* monoclinic ordered Ga0.875Al0.125As in Pm, no. 6, neutral As-site vacancy (site 6 of 6), 32-atom supercell: r²SCAN mean outward shift of the defect site's first shell of neighbours -0.196 Å, largest shift of a host atom 0.728 Å
* LaRhGe3 in Fmm2, neutral Ge-on-Rh antisite, under +1.2% of biaxial strain in the (110) plane (on the ordered crystal's own axes), 25-atom cell: GGA-PBEsol mean outward shift of the defect site's first shell of neighbours 0.130 Å, largest shift of a host atom 0.150 Å